Simulation summary

When N on Al's site in wurtzite AlN (P63mc) (charge -1, spin 1/2, about Cs symmetry, nucleus: Al with 4 N at 1.89 to 1.90 Å, 5.89 Å from the atom with the most spin, mean of 2 alike) is calculated with r2SCAN on HSE06 geometries, the ²⁷Al CQ is 1.77 MHz and the net unpaired spin inside the atomic Voronoi polyhedron is 0.001 electrons.
When Sn at the Cu(111)/B1-TaN(111) CSL interface (Ta termination) (0.72 nm² of interface per solute atom, surface cell ratio 13:9, relative rotation 13.9°, residual TaN strain -2.3% / -2.3%) is calculated with RPBE (remark: the same calculation in r2SCAN missed its lab check; an idealized interface, with no sites tried inside the TaN; the partner has distorted; the conductor would break within itself first), the change in Griffith work of interfacial separation per solute atom (Rice-Wang, negative if embrittling), solute on the copper fracture surface is -0.79 eV.
When the aqueous equilibrium [PtCl3(OH)3]²⁻ + Cl⁻ + H⁺ ⇌ [PtCl4(OH)2]²⁻ + H2O is calculated with DLPNO-CCSD(T)/CBS//B3LYP-D4 plus ωB97M-V/SMD solvation with no outer waters and a literature proton hydration energy (remark: not checked against measurements, and ωB97M-V/SMD's mean absolute error on binding constants is 8.1 log units), the decadic logarithm of Keq at 25 °C is 15.9.
When cubic Nb₃Al₂N (P4₁32, #213) (relaxed using the r2SCAN functional) is calculated with r2SCAN + SOC + Boltzmann transport with a constant mean free path (remark: the same calculation in r2SCAN missed its lab check), the 295 K ordinary Hall coeff. (low field, − for electrons, + for holes) is 14.6 ×10⁻¹⁰ m³/C.
We ran r2SCAN meta-GGA on a Ga atom (bonded to 4 O; 2.70 Å from the defect) at an O vacancy (charge +2; the missing O was bonded to 2 In, 1 Ga and 1 Zn; nearest metals Zn at 2.0 Å, In at 2.3 Å, In at 2.4 Å, Ga at 2.5 Å and Ga at 2.7 Å) in amorphous In-Ga-Zn oxide (In:Ga:Zn = 4:2:3) (remark: not checked against measurements; a learned potential made the glass; without the cell's charged background, about 0.2 eV higher per unit of positive charge; with the core hole its sign may differ) and found that its initial-state Ga 1s core-level binding energy shift relative to the Ga average in the defect-free film is -0.03 eV and its initial-state gallium 1s core-electron binding energy minus that of the same atom without the defect is -0.09 eV.
We ran LAK ΔSCF on r2SCAN geometries on an O atom (neighbours Ga at 1.82 Å (which has 4 O), In at 2.07 Å (4 O), In at 2.20 Å (5 O); 2.48 Å from the defect) at interstitial H (charge -1; as H on metal; nearest metals In at 2.0 Å, In at 2.0 Å, Zn at 2.4 Å, Zn at 2.9 Å and In at 3.1 Å) in low-density a-InGaZnO₄ model with ρ = 5.53 g·cm⁻³ (remark: not checked against measurements; a learned potential made the glass; usually not the lowest form at this charge; without the cell's charged background, about 0.2 eV higher per unit of positive charge) and found that its ΔBE(O 1s) relative to the O mean in the defect-free film is -0.40 eV.
When the gas-phase dissociative ionization e⁻ + InCl2(AsH3) → InCl2 + AsH3⁺ + 2 e⁻ is calculated with PBE0-D3(BJ)//ωB97X-D3(BJ) (remark: not checked against measurements), the thermochemical threshold at 0 K is 10.08 eV.
We ran r2SCAN-D4//ωB97X-D3(BJ) on the gas-phase ion-pair formation e⁻ + AlMe(SiH3) → AlMe⁺ + SiH3⁻ + e⁻ (remark: not checked against measurements) and found that its thermochemical threshold at 0 K is 7.91 eV.
We ran optB88-vdW//rev-vdW-DF2 on CH₂C(C)CC(CH)CH₂* + O* → CH₂C(C)CC(CH)CH* + OH* on Ru(101̄5) (remark: not checked against measurements) and found that its reaction energy relative to isolated adsorbed species, without coadsorbate interactions is 0.90 eV.
We ran r2SCAN-D4/SMD//B3LYP-D4 on H₃O⁺-promoted hydrolysis of the B-F bond of [B(OH)₃-F]⁻ in water (3 additional explicit water molecules, 1 M etchant, dissociative pathway) (remark: this method missed its lab check) and found that its G(reactant complex) − G(separated reactants) at 25 °C is -20.7 kJ/mol, its Gibbs energy of the first transition state relative to the separated reactants (B-F breaks and H transfer, 25 °C) is 16.9 kJ/mol, its Gibbs free energy of the intermediate (bond cleaved, nothing in its place) relative to the separated reactants at 25 °C is -20.2 kJ/mol, its Gibbs free energy of TS2 (B–O bond formation with H transfer) relative to the separated reactants at 25 °C is 13.6 kJ/mol and its Gibbs free energy change from the separated reactants to the product complex at 25 °C is 3.6 kJ/mol.
When gaseous Sc(SH) (name: (sulfanyl)scandium) is calculated with CCSD(T)//ωB97X-D3(BJ) (remark: not checked against measurements), the VDE of the anion is 1.35 eV.
We ran r2SCAN ΔSCF on r2SCAN+rVV10 geometries on a C atom (in C2H6In; bonded to 3 H and In; one of 2 alike) of reacted InMe3 (split into C2H6In (on Ge) and CH3 (on Ge)) on pristine p(2×2)-reconstructed Ge(100) with buckled dimers (coverage = 0.78/nm2) (remark: not checked against measurements; other products may be lower) and found that its C 1s core-level shift relative to C bonded to 3 H and In in gas-phase InMe3 is -0.88 eV, its initial-state part of the C 1s shift (relative to C bonded to 3 H and In in gaseous InMe3) is 0.90 eV and its final-state (screening) part of the C 1s shift (relative to C bonded to 3 H and In in gaseous InMe3) is -1.78 eV.
We ran PBE0-D3(BJ) on gaseous PbCl3 and found that its dipole moment μ is 2.45 D, its HOMO energy level is -8.20 eV, its theoretical HOMO–LUMO gap is 2.27 eV, its zero-point energy (ZPE) is 6.7 kJ/mol, its standard-state entropy at 298 K is 360 J/(mol K) and its harmonic wavenumber of the strongest infrared band is 303 cm^-1.
When F on Te's site in trigonal Te (P3121) is calculated with HSE06 hybrid DFT (remark: an unsure finite-size correction; a charge may not be stable; this method missed its lab check on levels), the zero-phonon line for electron capture in charge state 0 is 0.47 eV, the Franck–Condon shift for electron capture at charge 0 is 0.26 eV, the average phonon energy for electron capture in charge state 0 is 11 meV, the S (Huang–Rhys, lower bound) for e⁻ capture at q = 0 is 23.4 and the configuration-coordinate crossing-point barrier for electron capture by the 0 charge state is 0.04 eV.
When P on Al's site in α-Al2O3 (R-3c) (net spin 1 μB at charge -3 and 0 μB at charge -4) is calculated with DD-r2SCAN + one-dimensional multiphonon theory with HSE06 coupling (remark: one charge is never the lowest (negative U); an unsure charge correction; the repulsion is overstated; such values missed their lab check badly, and real capture can be far faster), the electron capture cross-section σn at 300 K via direct multiphonon emission, defect charge q = -3 before capture is 8.4e-21 cm².
When the product complex of the gas-phase ligand exchange ZrCl4 + Si2H6 → ZrHCl3 + SiH3SiH2Cl (singlet) is calculated with ωB97M-V//ωB97X-D3(BJ) (remark: not checked against measurements), the relative enthalpy at 298 K (vs. separated reactants) is 81.9 kJ/mol.
We ran rev-vdW-DF2 on r2SCAN+rVV10 geometries on one Ar atom in a-Si₄O₅N₂ (at the migration bottleneck of one glass model, inside a ring with 8 Si, 4 N and 4 O members, centred 1.83 Å from the nearest atom before gas insertion, tightest contact 2.45 Å from guest Ar to host O) (remark: not checked against measurements; a learned potential made the glass) and found that its activation energy of permeability (peak of the lowest-barrier path across the glass, gas-phase reference) is 3.19 eV and its overall diffusion barrier along the optimal minimum-energy path (MEP) through the glass, referenced to the lowest-energy site is 3.11 eV.
We ran DFT-LDA on orthorhombic (oIII, Pca2_1) Hf₀.₂₅Zr₀.₇₅O₂ with 3.12% of its oxygen sites left vacant without charge compensation (fully relaxed, single Zr₂₄Hf₈O₆₂ SQS) (remark: not checked against measurements) and found that its VRH bulk modulus is 215 GPa and its shear modulus (Voigt–Reuss–Hill average) is 108 GPa.
We ran HISS on regular Hf–O bond near the interface between amorphous InGaZn₄O₇ and amorphous HfO₂ on top of it (0.9 Å into the amorphous HfO2 from interface 1, total charge 0, reaction: Hf-O + H2 → Hf-H + H-O) (remark: one path at one site in one model; the reactants have a lower arrangement; not checked against measurements) and found that its energy of the reaction-path starting point relative to the neutral site and H₂ at infinite separation is 1.09 eV.
When gaseous CaF2 (name: calcium difluoride) is calculated with ωB97M-V//ωB97X-D3(BJ), the Ca 4s character of the added electron's orbital in the geometry-optimised anion is 62 %, the excess-electron MO fraction outside the free atoms' occupied AO shells (optimized anion) is 36 % and the RMS radius of the excess-electron orbital in the relaxed anion is 3.2 Å.
We ran rev-vdW-DF2//r2SCAN+rVV10 on the reaction O-H* + MoO2Br2 → O-MoO2Br* + HBr on methylated amorphous SiO₂ as a model for SiOCH, with 2.8 Si–CH₃ nm⁻² and 1.4 OH nm⁻² (1.45 nm² supercell) (remark: r2SCAN+rVV10 missed its lab check on barriers; one patch of a glass that a learned potential made; the slab may have a lower form) and found that its activation barrier from the adsorbed state is 0.89 eV and its saddle-point energy relative to the isolated reactants is 0.27 eV.
We ran r2SCAN meta-GGA on wurtzite-type AlN with indium substituted on 16.7% and yttrium on 16.7% of the cation sites (unstressed single-domain crystal, disorder represented by a single Al₃₂In₈Y₈N₄₈ quasirandom cell) (remark: not checked against measurements) and found that its stress-form piezoelectric constant (e33) is 1.60 C/m2, its stress-form piezoelectric constant (e31) is -0.64 C/m2, its stress-form piezoelectric constant (e15) is -0.40 C/m2 and its piezoelectric modulus e31,f of a laterally clamped film is -1.29 C/m2.
When ruthenium diffusion via vacancies in hexagonal MoC (P6̄m2, #187) (C-site substitutional–vacancy pair, vacancy also on the C site) is calculated with HSE06 on r2SCAN geometries (remark: not checked against measurements; an upper bound; a hybrid on so coarse a k-mesh is unreliable in a metal; activation energies built on it missed their lab check), the activation energy for migration within the (001) plane is 3.11 eV.
When a (210)-oriented surface of cubic RuAl (Pm3̄m, #221) (unreconstructed stepped surface with (110) terraces, edge termination favoured by PBEsol at midpoint chemical potentials, minimum coordination number 8 (on Al), Al-enriched by 0.5 atoms per period vs. bulk and terraces) is calculated with RPBE on rescaled PBEsol geometries (remark: not checked against measurements), the work function is 4.2 eV.